Calculated properties

Compound & Symmetry & Case & Theory & Result \\
\hline
As$_{5}$GaIn$_{6}$Sb$_{2}$ & Cm, No. 8 & Hf substituting for In (site 1 of 6), 1 of 18 replaced & HSE06 hybrid DFT & calculated energy gap between occupied and unoccupied states 0.000 eV \\
K3OBr & P4/mbm & (101) surface, 10.6 Å film & HSE06 hybrid DFT & average nearest-neighbor distance ⟨d$_{NN}$⟩ 2.644 Å; vertical distance between the film's topmost and bottommost nuclei 11.69 Å; shortest interatomic contact 2.283 Å \\